Simulation summary

## potassium hafnium chloride K2HfCl6 (No. 225)
GW (G0W0@PBE) results
calculated electronic band gap: 6.9 eV

## ordered Cs2Na0.5Li0.5CoF6 (No. 160)
DFT-PBEsol results
E_f: -2.4 eV atom⁻¹

## ordered In0.6Ga0.4As0.2Sb0.8(11-20) slab (No. 160), thickness t = 6.8 Å
revPBE+D3(BJ) results
calculated minimum vertical band gap: 0.641 eV

## AuAg3 intermetallic (No. 194), (0001) surface plane, thickness t = 4.7 Å
DFT (LDA) results
remark: doubtful
density of states N(E) averaged over approximately E_F ± 0.2 eV: 0.255 states/eV per atom